First-principles data

Na2Ba2OTe2 (space group #139) was studied in r2SCAN+rVV10, where its enthalpy of formation equals -1.89 eV/atom.
CsAuSe (space group #139) was studied in HSE06, where its enthalpy of formation equals -0.84 eV/atom.
Within r2SCAN, ThNiP (space group #71) is found to have an enthalpy of formation of -1.11 eV/atom.
Within r2SCAN, Li4NpZrN4 (space group P-3m1) is found to have an enthalpy of formation of -1.18 eV/atom.
Within r2SCAN+rVV10, Th2Te5 (space group #137) is found to have an enthalpy of formation of -1.25 eV/atom.
Within HSE06, NaAl(CO3)2 (space group #148) is found to have an enthalpy of formation of -2.00 eV/atom.
Within r2SCAN, ZrTlB (space group #187) is found to have an enthalpy of formation of -0.54 eV/atom.
Within HSEsol, Zn2PI (space group I-42d) is found to have an enthalpy of formation of -0.44 eV/atom.
Mn3FeSnSb (space group #25) was studied in r2SCAN, where its enthalpy of formation equals -0.06 eV/atom.
Within r2SCAN+D3, LaSeI (space group #166) is found to have an enthalpy of formation of -2.08 eV/atom.
Experimentally, BaSi2 (Pnma) has a formation enthalpy of -36.6 kcal/mol, or -0.529 eV/atom (298 K). Within r2SCAN+rVV10, orthorhombic BaSi2 (space group Pnma) is found to have an enthalpy of formation of -0.47 eV/atom.
Within r2SCAN, Th3NiRu2 (space group #63) is found to have an enthalpy of formation of -0.52 eV/atom.